First-principles data

Within DFT-HSE06, CsCuThSe2S (Cmcm, no. 63) is found to have a calculated Eg (direct) of 2.71 eV and a calculated band gap including spin-orbit coupling of 2.67 eV.

Ca3N4 (C2/m, no. 12) was studied in DFT-HSE06, where its calculated Eg (direct) equals 0.45 eV.